DFT results

| Formula | Space group | System | measured | Functional | Remark | Result |
|---|---|---|---|---|---|---|
| HfTiW14 | Cmmm | neutral vacancy on the tungsten sublattice (site 6 of 6), supercell size: 32 atoms, reference: pure elements | - | MACE-MPA-0 (machine-learned potential) | - | ΔE_f 3.24 eV |
| Pb2As3O6Br | P2_1/m | sulfur-for-bromine substitution, 1 in every 4 substituted | - | r²SCAN+rVV10 | - | ΔE_sub 2.72 eV |
| Au4Ga3Sb3 | P3m1 | Zn substituting for Au (site 3 of 4), 1 in 12 | - | HSE06 | - | electronic DOS in a window of about ±0.4 eV centered on the Fermi energy 0.307 states/eV per atom |
| Co2Cu5 | R-3m | - | - | r2SCAN | - | electronic DOS in a window of about ±0.4 eV centered on the Fermi energy 0.446 states/eV per atom; spin polarization ratio near the Fermi energy -37.75 %; maximum atom-resolved spin moment 1.892 Bohr magnetons |
| Cr4AgZnTe2Se6 | R3m | - | - | r2SCAN | - | electronic DOS in a window of about ±0.4 eV centered on the Fermi energy 0.286 states/eV per atom; spin polarization ratio near the Fermi energy 41.92 %; maximum atom-resolved spin moment 3.115 Bohr magnetons; Cr4AgZnTe8–Cr4AgZnSe8 mixing energy (F-43m endmembers as reference) 16.43 meV atom⁻¹ |
| ZrCoSi | Pnma | (001)-oriented surface, 14.1 Å thick film | - | PBEsol+DMFT | - | maximum PM-phase persistent d-shell moment 0.282 Bohr magnetons; maximum equal-time d-shell moment 1.419 Bohr magnetons; quasiparticle mass enhancement 1.239 |
| InGa2Te3 | Cm | freestanding sheet, number of layers: 2 | - | rVV10 | - | calculated VBM–CBM gap 0.87 eV |
| Cr2NbMoN4 | P3m1 | - | - | r2SCAN | without LO-TO splitting | highest Γ-point phonon frequency 636 cm⁻¹ |
| LaYRuCu | - | thin film exposing the (110) face, around 7 Å in thickness | - | rev-vdW-DF2 | - | work function Φ 3.41 eV |
| Hg2TeBr3 | P2_1/c | neutral vacancy on the mercury sublattice (4-fold site), supercell size: 24 atoms, reference: pure elements | - | PET-OMat-S+D3(BJ) (machine-learned potential) | - | ΔE_f 1.58 eV |
| Nb2WS6 | C2/m | freestanding sheet, 1L nanosheet | - | r²SCAN+rVV10+SOC | doubtful: it includes the strain energy of another functional's geometry | ΔH_f -1.01 eV/atom |
| BeCd2O3 | Cmc2_1 | zinc-for-cadmium substitution, 1 in every 16 substituted | - | HSE06 | - | unit-cell parameter a 9.999 Å; unit cell dimension b 5.720 Å; length of lattice vector c 4.999 Å; average nearest-neighbor distance at the 4-coordinate dopant site 2.025 Å; relative change in mean atomic volume -1.187 % |
| Ga8Se3S5 | P1 | neutral vacancy on the sulfur sublattice (site 2 of 5), supercell size: 32 atoms, reference: pure elements | - | PET-OMat-S (machine-learned potential) | doubtful: it includes the strain energy of another functional's geometry | ΔE_f 2.73 eV |
| beta-PtAl | - | - | - | r2SCAN | - | average volume per atom 14.4 Å3/atom |
| Ba2Pd3AgIn4 | C222 | neutral vacancy on the barium sublattice, 30-atom supercell | - | r2SCAN | - | average outward breathing displacement of the defect's nearest neighbours -0.054 Å; max. displacement of host atoms 0.385 Å |
| β-GaSe | P63/mmc | Sn substituting for Se, 1 in 16 | - | r²SCAN+D3(BJ) | - | unit-cell parameter a 3.743 Å; length of lattice vector c 16.49 Å; average nearest-neighbor distance at the 3-coordinate dopant site 2.779 Å; relative change in mean atomic volume 1.770 % |
| In3S4 | P-1 | P substituting for S (5-fold site), 1 in 20 | - | LDA | - | electronic DOS in a window of about ±0.4 eV centered on the Fermi energy 0.194 states/eV per atom |
| tantalum | P6_3/mmc | (0001)-oriented surface, 5.0 Å thick film | Ta (Im-3m): work function = 4.12 eV (thermionic cathode material) | r²SCAN+D3(BJ)+SOC | - | work function Φ 3.39 eV |
| CdHg2Te3 | F222 | (110)-oriented surface, 9.0 Å thick film | - | HSE06 | - | calculated VBM–CBM gap 0.00 eV |
| SrRh2Sn2 | P4/nmm | (100)-oriented surface, 9.0 Å thick film | - | r²SCAN+SOC | - | electronic DOS in a window of about ±0.2 eV centered on the Fermi energy 0.583 states/eV per atom |
| HfTaSnSe6 | Cm | - | - | r²SCAN+D3(BJ) | - | average layer spacing d_avg 6.159 Å |
| Mg3Y3Zn2Al | P-62m | (10-10)-oriented surface, 19.7 Å thick film | - | PBEsol | - | electronic DOS in a window of about ±0.2 eV centered on the Fermi energy 0.795 states/eV per atom |
| RaAs2O6 | P-31m | neutral vacancy on the arsenic sublattice, supercell size: 27 atoms, reference: pure elements | - | optB88-vdW | doubtful: it includes the strain energy of another functional's geometry | ΔE_f 11.21 eV |
| La4Cu4O4SSe3 | P4mm | neutral Cu vacancy, 32-atom cell, from the pure elements | - | N12 | doubtful: it includes the strain energy of another functional's geometry | ΔE_f 0.46 eV |